Calculated properties

HSE06-D3(BJ)//r²SCAN+rVV10 run on Cl/Si(001)-(2×1) with ε∥ = +1.5%, reaction H(g) + Cl* → HCl(g) (abstraction by a radical) at a surface Si atom, 2.44 nm² cell (remark: not checked against measurements) finished: adsorption energy before reaction, E(adsorbed) − E(separated) = -0.02 eV, reaction energy from separated reactants to separated products = -0.33 eV, energy of the adsorbed products relative to the separated reactants, before desorption = -0.50 eV, desorption energy of the gas-phase product = 0.17 eV